Compound, Symmetry, Functional, Strength of the strongest infrared line [km/mol per formula unit], Strength per volume of all the infrared lines [km/mol per Å³], Share of the strongest infrared line in the strength of all [%], "Highest vibration at Γ, without the longitudinal shift [cm⁻¹]"
monoclinic CsNbMoO6, "Cc, No. 9", r2SCAN, 1672, 118.96, 10, 946